{"compound": "orthorhombic PbHg₂ZnTe₂S₂", "space_group": "Pmm2, No. 25", "method": "PET-MAD-S 1.6+D3(BJ) (machine-learned potential)", "remark": "doubtful: the cell and its end members may not have kept one structure", "ΔE_mix vs. Pmm2 PbHg₂ZnTe₄ and Pmm2 PbHg₂ZnS₄ [meV/atom]": 71.74}